Computed values

| Compound | Symmetry | Case | Method | Result |
|---|---|---|---|---|
| yttrium scandium gallium nitride (YScGa4N6) | Cm | -1.6% (100) biaxial strain | r²SCAN | volume 12.6 Å³/atom |
| BaCaLuAsO6 | P4_2/mmc | +2% (001) biaxial strain | GGA-PBE | strain normal to the (001) plane -1.067 % |